Calculated properties

Q: What does r2SCAN + one-dimensional multiphonon theory with HSE06 coupling give for interstitial hydrogen in zinc-blende ZnSe (net spin 1 μB at charge 0 and 0 μB at charge -1) (remark: one charge is never the lowest (negative U); one vibration describes it poorly; such values missed their lab check badly, and real capture can be far faster)?
A: The direct multiphonon capture cross-section at 300 K (electron capture at charge 0) is 1.4e-13 cm².

Task: estimate the harmonic transition-state theory on RPBE//rev-vdW-DF2 result for SiH2I2* dissociation to SiH2I* and I* on the Co/Si-terminated CoSi(100) surface at a preadsorbed CH2CHCH2 coverage of 3.4 nm⁻² (1.17 nm² cell) (remark: the layer rearranges into a higher form than its reference, and a lower one may exist; the barrier may be too high, as the path starts above the reactants' lowest state).
Answer: log10 of the backward rate constant in s⁻¹ (300 °C, per site at unit coverages) -0.2

Task: estimate the harmonic transition-state theory on r2SCAN+rVV10//rev-vdW-DF2 result for the elementary step BHI2* + * → BHI* + I* on Mo(110) (remark: the same calculation in rev-vdW-DF2 missed its lab check on barriers; no saddle, as the path falls straight to the products; further bonds break past the saddle).
Answer: log10 of the forward rate constant in s⁻¹ (200 °C) 13.0, log10 of the forward rate constant in s⁻¹ (300 °C) 13.1, log10 of the forward rate constant in s⁻¹ (400 °C) 13.1, log10 of the backward rate constant in s⁻¹ (300 °C, per site at unit coverages) -18.1 and log10 of the reaction probability per collision from the gas (300 °C) 0.0

Q: What does r2SCAN give for vacancy-mediated titanium diffusion in Al1 Ir1 (space group Pm-3m, cubic) (on Ir's site, paired with a vacancy of Ir) (remark: not checked against measurements; the ideal crystal is unstable in this method; an upper bound; activation energies built on it missed their lab check)?
A: The migration barrier (in all three dimensions) is 5.02 eV and the top of the highest hop in which the guest moves (above the lowest guest-vacancy pair) is 2.54 eV.

Task: estimate the HSE06 result for the Si_2Ge≡Ge• dangling bond with added F, near the SiO2/relaxed Si0.75Ge0.25(001) interface (0.9 Å into the Si0.75Ge0.25 from interface 1) (remark: one site in one model; the passivant doesn't stay bonded at the defect; the defect moves or rebonds away from this site; this method missed its lab check).
Answer: isotropic Ge-73 hyperfine coupling of the atom with the most spin (charge state -1) -184.9 MHz

Q: What does r2SCAN give for amorphous indium-lanthanum oxide with a cation ratio of In:La = 5:1 (remark: a learned potential made the glass; not checked against measurements)?
A: The mean In-O bond length is 2.185 Å, the mean La-O bond length is 2.573 Å, the mean coordination number of In is 5.54, the mean coordination number of La is 7.52 and the mean coordination number of O is 3.91.

Q: What does HSE06 give for technetium at the zirconium position in monoclinic zirconia (charge 0, spin 3/2, about C1 symmetry)?
A: The net spin on all the O atoms is 0.50 electrons, the net spin on all the Tc atoms is 2.45 electrons and the net spin on all the Zr atoms is 0.05 electrons.

Task: estimate the PBEsol result for the band of the rock of CH3 bonded to C (mixed with the C-C stretch of CH3 bonded to C; rock of CH3 bonded to N; the lower in wavenumber of 2 such; 3 modes per cell) at the reacting site after the step Si-H* + Hf(NEtMe)4 → Si-Hf(NEtMe)3* + HNEtMe on (2×1)-reconstructed Si(100) surface with each dimer atom capped by a single H (1.2 nm² cell) (remark: not checked against measurements; the product may have lower forms).
Answer: infrared intensity (per cell, field normal to the surface) 0.7 km/mol